First-principles data

crystal; symmetry; system; experiment; functional; remark; theoretical band gap [eV]
Ba3ZrTi2O9; Amm2; +2% biaxial strain in the (001) plane, other dimensions held; -; DFT (PBEsol); -; 2.1
WSeTe; -; two-dimensional structure; -; HSE06 hybrid DFT; -; 1.8
ordered Ga0.5Al0.5N; P3m1; in the InAlN2 lattice; -; r2SCANh; -; 2.6
hcp Ca; P63/mmc; started as hcp; Ca (phase not stated): band gap 0 eV (metallic, no gap); DFT (PBEsol); -; 0.0
MgAl2O4 (magnesium aluminate); Fd-3m; in the MgRh2O4 lattice; -; DFT (PBEsol); -; 3.9
Mn3CoCu2Al6; P4/mmm; -; -; DFT (PBEsol); -; 0.0
Be2BiBr; P3m1; on the lattice of Be2BiI; -; RPBE+D3; -; 0.0
YSc2In3N6; C2; -; -; HSE06 hybrid DFT; -; 2.7
Y3AlO6; R3; -; -; GW (G₀W₀@PBE); -; 6.2
TiTaMo6; P4/mmm; P = 6 GPa; -; revPBE; -; 0.0
Cs3ZnBr5; I4/mcm; -1.5% biaxial strain in the (001) plane; -; r2SCAN meta-GGA; -; 4.4
SnCSi; Cm; -; -; DFT-LDA; -; 0.0
ZnCd3Te4; P-43m; -2.4% uniaxial strain along [110]; -; r2SCAN+D3(BJ); -; 1.4
ordered MgBr1.5I0.5; P3m1; ε_[11-20] = +3%, uniaxial; -; GW (G₀W₀@PBE); -; 4.7
ordered Cd0.5Hg0.5Se0.5Te0.5; R3m; -; -; HSE06+D3(BJ); -; 0.3
CsCl-type TlBr; Pm-3m; on the lattice of TlCl; unstrained TlBr (CsCl type, Pm-3m): band gap 2.68 eV (indirect); B3PW91; -; 2.7
BaSrZr2O6; Amm2; -; -; r2SCAN meta-GGA; -; 3.8
ordered In0.5Ga0.5Sb; P1; Cm ordering, 58% unlike pairs; In0.5Ga0.5Sb (alloy, F-43m): band gap 0.43 eV; rSCAN; doubtful: the gap is so narrow that the bands may be crossed or inverted; 0.1
TaVO5; Pm; at 4.5 GPa; -; HSE06 hybrid DFT; -; 2.2
NiAs2; Pa-3; on the lattice of PtAs2; unstrained NiAs2 (β, rammelsbergite, marcasite type, Pnnm): band gap 0.05 eV (ceramic, thermal gap, approximate, from data at 400-500 K, resistivity vs temperature); DFT (PBEsol); -; 0.0
ordered Mg0.125Zn0.875O; Pm; ε_[010] = +1.6%, uniaxial; -; DFT-LDA; -; 1.0
MgZrO3 (magnesium zirconate); P4mm; -; -; PBEsol0; -; 4.4
InGaAl2O6; R3; -0.8% uniaxial strain along [0001]; -; HSE06@PBE; -; 4.7
Mn2HfSnO6; R3; -; -; HSE06 hybrid DFT; -; 3.3